Simulation summary

Formula & System & Method & Shortest Ru-P distance (center to ligand) [Å] & Longest Ru-P distance (center to ligand) [Å] & Smallest P-Ru-P angle [degrees] & Largest P-Ru-P angle [degrees] \\
\hline
gaseous Ru(PF3)4 & name: tetrakis(trifluorophosphine)ruthenium & ωB97X-D3(BJ) & 2.159 & 2.224 & 92 & 170 \\